| Formula | Space group | Case | Method | Nearest-neighbour Mg–S distance, charge state +2 [Å] |
|---|---|---|---|---|
| Ge4SeS3 | P-1 | interstitial Mg, an ordered alloy | DD-RSH-CAM | 2.39 |